First-principles data

Formula & Case & Functional & Remark & Result \\
\hline
CsCl-type RuAl(110) carrying a lone S adsorbate in every surface cell & surface unit cell of area 101 Å² & PBEsol + Boltzmann transport & the same calculation in r2SCAN missed its lab check on pure metals & 1 - p (0 for a specular surface) 0.612; dρ/d(1/t) per surface in the thick-film limit, averaged over transport directions 6.65 μΩ cm nm; surface-scattering contribution to the resistivity–thickness product per surface, thick-film limit, current along [001] 2.77 μΩ cm nm; surface-scattering contribution to the resistivity–thickness product per surface, thick-film limit, current along [1$\bar{1}$0] 10.54 μΩ cm nm; diffuse scattering cross-section per defect, σ$_{diff}$ 19.4 Å²; Δ(ρt) relative to the clean surface, per defect per nm² 2.11 μΩ cm nm \\
O/Ir(100) (fcc) with one O adatom per cell & surface unit cell of area 118 Å² & PBEsol + spin-orbit coupling + Boltzmann transport & the same calculation in r2SCAN missed its lab check & 1 - p (0 for a specular surface) 0.463; dρ/d(1/t) per surface in the thick-film limit 3.56 μΩ cm nm; diffuse scattering cross-section per defect, σ$_{diff}$ 23.0 Å²; Δ(ρt) relative to the clean surface, per defect per nm² 1.77 μΩ cm nm \\
Al-terminated L12 Al3Sc(100) with one adsorbed O atom per cell & 134 Å² surface cell & LAK + Boltzmann transport & the same calculation in r2SCAN missed its lab check on pure metals & 1 - p (0 for a specular surface) 0.276; dρ/d(1/t) per surface in the thick-film limit 7.43 μΩ cm nm; diffuse scattering cross-section per defect, σ$_{diff}$ 34.5 Å²; Δ(ρt) relative to the clean surface, per defect per nm² 9.28 μΩ cm nm \\
D022 Al3Hf(112) roughened by 0.5 monolayer of its own atoms on random lattice sites & mean value from 2 model surfaces, 116 Å² per periodic surface cell & LAK + Boltzmann transport & the same calculation in r2SCAN missed its lab check on pure metals & 1 - p (0 for a specular surface) 0.884; dρ/d(1/t) per surface in the thick-film limit, averaged over transport directions 23.38 μΩ cm nm; surface-scattering contribution to the resistivity–thickness product per surface, thick-film limit, current along [11$\bar{1}$] 26.90 μΩ cm nm; surface-scattering contribution to the resistivity–thickness product per surface, thick-film limit, current along [1$\bar{1}$0] 19.84 μΩ cm nm \\
bcc Mo(110) with one surface Mo vacancy per cell & 112 Å² surface cell & PBEsol + Boltzmann transport & the same calculation in r2SCAN missed its lab check & 1 - p (0 for a specular surface) 0.444; dρ/d(1/t) per surface in the thick-film limit, averaged over transport directions 4.55 μΩ cm nm; surface-scattering contribution to the resistivity–thickness product per surface, thick-film limit, current along [001] 4.93 μΩ cm nm; surface-scattering contribution to the resistivity–thickness product per surface, thick-film limit, current along [1$\bar{1}$0] 4.18 μΩ cm nm; diffuse scattering cross-section per defect, σ$_{diff}$ 37.7 Å²; Δ(ρt) relative to the clean surface, per defect per nm² 3.86 μΩ cm nm \\
Si-terminated fluorite CoSi2(111) under a monolayer of hexagonal BN & termination with the outermost layer 0.77 Å above the (Co) layer beneath it, 147 Å² surface supercell & PBEsol + Boltzmann transport & the same calculation in r2SCAN missed its lab check on pure metals & 1 - p (0 for a specular surface) 0.334; dρ/d(1/t) per surface in the thick-film limit 6.21 μΩ cm nm \\
fcc Ir(111) under a monolayer of hexagonal BN & surface unit cell of area 102 Å² & LAK + Boltzmann transport & the same calculation in r2SCAN missed its lab check & 1 - p (0 for a specular surface) 0.490; dρ/d(1/t) per surface in the thick-film limit 2.90 μΩ cm nm \\
Cl-covered fcc Cu(110), 3.7 Cl atoms nm⁻², random deposition followed by annealing & mean value from 2 model surfaces, 108 Å² per periodic surface cell & r2SCAN + Boltzmann transport & this method missed its lab check & 1 - p (0 for a specular surface) 0.345; dρ/d(1/t) per surface in the thick-film limit, averaged over transport directions 4.54 μΩ cm nm; surface-scattering contribution to the resistivity–thickness product per surface, thick-film limit, current along [1$\bar{1}$0] 4.51 μΩ cm nm; surface-scattering contribution to the resistivity–thickness product per surface, thick-film limit, current along [001] 4.57 μΩ cm nm \\
Al-terminated CsCl-type NiAl(100) with 7.6 C atoms per nm², deposited at random and annealed & mean of 2 samples, 131 Å² surface cell & r2SCAN + Boltzmann transport & this method missed its lab check on pure metals & 1 - p (0 for a specular surface) 0.844; dρ/d(1/t) per surface in the thick-film limit 9.60 μΩ cm nm \\
Al-terminated Os2Al3-type Os2Al3(001) with a flat, clean surface & cut leaving the top layer 1.26 Å over a (Os) layer, smallest surface repeat unit & PBEsol + spin-orbit coupling + Boltzmann transport & the same calculation in r2SCAN missed its lab check on pure metals & 1 - p (0 for a specular surface) 0.001; dρ/d(1/t) per surface in the thick-film limit 0.02 μΩ cm nm; surface diffuseness 1 − p of the unrelaxed structure (0 = fully specular) 0.001; resistivity increase due to surface scattering times film thickness, per surface, for thick films with specularity set to zero 11.04 μΩ cm nm \\
bcc W(110) with one adsorbed H atom per cell & 114 Å² surface cell & r2SCAN + Boltzmann transport & this method missed its lab check & 1 - p (0 for a specular surface) 0.106; dρ/d(1/t) per surface in the thick-film limit, averaged over transport directions 1.54 μΩ cm nm; surface-scattering contribution to the resistivity–thickness product per surface, thick-film limit, current along [001] 1.65 μΩ cm nm; surface-scattering contribution to the resistivity–thickness product per surface, thick-film limit, current along [1$\bar{1}$0] 1.43 μΩ cm nm; diffuse scattering cross-section per defect, σ$_{diff}$ 7.4 Å²; Δ(ρt) relative to the clean surface, per defect per nm² 1.08 μΩ cm nm \\
CsCl-type OsAl(110) carrying a lone Cl adsorbate in every surface cell & surface unit cell of area 102 Å² & PBEsol + Boltzmann transport & the same calculation in r2SCAN missed its lab check on pure metals; the bare face reconstructs in this cell & 1 - p (0 for a specular surface) 0.680; dρ/d(1/t) per surface in the thick-film limit, averaged over transport directions 7.38 μΩ cm nm; surface-scattering contribution to the resistivity–thickness product per surface, thick-film limit, current along [001] 3.38 μΩ cm nm; surface-scattering contribution to the resistivity–thickness product per surface, thick-film limit, current along [1$\bar{1}$0] 11.41 μΩ cm nm; diffuse scattering cross-section per defect, σ$_{diff}$ 10.4 Å²; Δ(ρt) relative to the clean surface, per defect per nm² 1.13 μΩ cm nm \\